Dy5Si2B8 (P4/mbm, #127) was studied in DFT-r2SCAN, where its ΔHf equals -0.76 eV atom⁻¹. In2HgTe (R-3m, #166) was studied in r2SCAN+rVV10, where its ΔHf equals -0.22 eV atom⁻¹. AgNi4Zr (F-43m, #216) was studied in DFT-r2SCAN, where its ΔHf equals -0.32 eV atom⁻¹. Ti3Ge (P42/n) (no spin) was studied in DFT-r2SCAN, where its ΔHf equals -0.48 eV atom⁻¹.